Within DFT (r2SCAN), an α-caesium perrhenate(001) slab (I4₁/amd, #141) (7.3 Å thin film) is found to have a mean nearest-neighbour (NN) spacing of 1.958 Å, a film thickness t from the outermost nuclear positions of 5.490 Å and a minimum distance between any two atoms of 1.738 Å. A sheet of Hf3Zr2S4Se6 (Cm) (2 layers) was studied in HSE06+D3, where its mean nearest-neighbour (NN) spacing equals 2.595 Å, its separation of the outermost nuclei along the surface normal equals 9.481 Å and its average layer spacing d_avg equals 6.268 Å. a ZnCa(112̄0) slab (R3̄m, #166) (6.5 Å thin film) was studied in DFT (r2SCAN), where its mean nearest-neighbour (NN) spacing equals 2.794 Å, its film thickness t from the outermost nuclear positions equals 4.390 Å and its minimum distance between any two atoms equals 2.510 Å. Within DFT (r2SCAN), the (11-20) surface of CsIrS2 (P63/mmc) (9.4 Å film) is found to have a mean nearest-neighbour (NN) spacing of 2.585 Å, a film thickness t from the outermost nuclear positions of 9.159 Å and a minimum distance between any two atoms of 2.249 Å. an InZr₂N(001) slab (Cmcm, #63) (6.9 Å thin film) was studied in DFT (r2SCAN), where its mean nearest-neighbour (NN) spacing equals 2.407 Å, its film thickness t from the outermost nuclear positions equals 5.086 Å and its minimum distance between any two atoms equals 2.193 Å. Within DFT (PBEsol), a GaPrMg(101̄0) slab (P6̄2m, #189) (6.4 Å thin film) is found to have a mean nearest-neighbour (NN) spacing of 2.851 Å, a film thickness t from the outermost nuclear positions of 5.103 Å and a minimum distance between any two atoms of 2.745 Å. A sheet of W2S3Te (C2/m) (4 layers) was studied in r²SCAN+D3(BJ), where its mean nearest-neighbour (NN) spacing equals 2.453 Å, its separation of the outermost nuclei along the surface normal equals 23.01 Å and its average layer spacing d_avg equals 6.423 Å. The (111) surface of Zr3Sn (Pm-3m) (12.7 Å film) was studied in DFT (r2SCAN), where its mean nearest-neighbour (NN) spacing equals 3.087 Å, its film thickness t from the outermost nuclear positions equals 10.66 Å and its minimum distance between any two atoms equals 3.049 Å. a Ga₂InN₂As(100) slab (Imm2, #44) (5.2 Å thin film) was studied in DFT (r2SCAN), where its mean nearest-neighbour (NN) spacing equals 2.052 Å, its film thickness t from the outermost nuclear positions equals 4.644 Å and its minimum distance between any two atoms equals 1.945 Å. Within r²SCAN+D3(BJ), a sheet of ScSiSe3 (R-3) (2 layers) is found to have a mean nearest-neighbour (NN) spacing of 2.367 Å, a separation of the outermost nuclei along the surface normal of 10.10 Å and an average layer spacing d_avg of 6.662 Å. A (100)-oriented film of Pd₂PtCo₃ (thickness t ≈ 11 Å (ordered-cell indices), Ir substitution at the outermost Pd sites) was studied in DFT (PBEsol), where its mean nearest-neighbour (NN) spacing equals 2.480 Å, its separation of the outermost nuclei along the surface normal equals 9.102 Å and its nearest-neighbour distance from a substitution site to the rest of the slab equals 2.417 Å. Within DFT (r2SCAN), the (100) surface of WPt2Ni (I4/mmm) (5.7 Å film) is found to have a mean nearest-neighbour (NN) spacing of 2.604 Å, a film thickness t from the outermost nuclear positions of 3.836 Å and a minimum distance between any two atoms of 2.566 Å. Within DFT (r2SCAN), a CuPtFe(110) slab (Imm2, #44) (8.6 Å thin film) is found to have a mean nearest-neighbour (NN) spacing of 2.589 Å, a film thickness t from the outermost nuclear positions of 6.556 Å and a minimum distance between any two atoms of 2.579 Å. Within hybrid DFT (HSE06), an AlHg₂AgSe₄(100) slab (I4̄2m, #121) (15.0 Å thin film) is found to have a mean nearest-neighbour (NN) spacing of 2.465 Å, a film thickness t from the outermost nuclear positions of 15.47 Å and a minimum distance between any two atoms of 2.359 Å. a Ni₂MgCa₂(100) slab (Immm, #71) (10.3 Å thin film) was studied in DFT (r2SCAN), where its mean nearest-neighbour (NN) spacing equals 2.606 Å, its film thickness t from the outermost nuclear positions equals 8.459 Å and its minimum distance between any two atoms equals 2.291 Å. Within DFT (PBEsol), a Rh₂CrTe₄(110) slab (C2/m, #12) (11.3 Å thin film) is found to have a mean nearest-neighbour (NN) spacing of 2.600 Å, a film thickness t from the outermost nuclear positions of 10.17 Å and a minimum distance between any two atoms of 2.528 Å.